Simulation summary

r2SCAN run on MgVRh (P4/nmm, tetragonal) finished: bare intraband plasma frequency ħω_p = 2.71 eV, minimum unscreened plasma energy over polarizations = 1.16 eV, lowest bulk plasmon energy = 11.01 eV, −ε_1/ε_2 at 633 nm = 0.23, total solar absorptance of an opaque surface = 36 %, luminous transmittance T_lum for a 10 nm thin film = 16 %
r2SCAN run on ScTi2In4 (I4/mmm, tetragonal) finished: magnetic moment per atom = 0.00 Bohr magnetons per atom
r2SCAN run on BaRhZn3 (Imma, orthorhombic) finished: product of resistivity and electron mean free path along the least favourable axis = 30.6 ×10⁻¹⁶ Ω m²
r2SCAN+rVV10 run on SnSbSe (R-3m) finished: electron density-of-states effective mass = 1.4 m0, effective density of states in the conduction band at 300 K = 4.2e+19 cm⁻³, energy separation between the two lowest conduction bands = 0.41 eV, effective mass of a hole (m*_h) = 0.49 m0, m*_DOS,h = 1.1 m0, valence band effective density of states N_v at 300 K = 2.8e+19 cm⁻³